Simulation summary

Task: estimate the transition-state theory on r2SCAN+rVV10 result for H2O adsorbed on a full inhibitor layer of 1,3-dimethylimidazol-2-ylidene (bound by IMe → C5H7N2* + ½ H2; 3.8 per nm²) on bare Ru(0001) (1.57 nm² cell, gas at 10 Pa) (remark: this method missed its lab check on layers' densities and losses; may be too slow, as its settled product isn't used).
Answer: log10 of the fractional coverage of physisorbed or chemisorbed intact molecules in equilibrium with the gas at 250 °C, not counting reactions -6.4